Computed values

Task: estimate the MS-PBEl result for LaTiO3 [P63/mmc] (remark: doubtful).
Answer: density of electronic states g(E) within roughly 0.2 eV on either side of the Fermi level 0.244 states/eV per atom

Task: estimate the GGA-PBEsol result for TaSbRh6 [P4/mmm].
Answer: density of electronic states g(E) within roughly 0.2 eV on either side of the Fermi level 0.603 states/eV per atom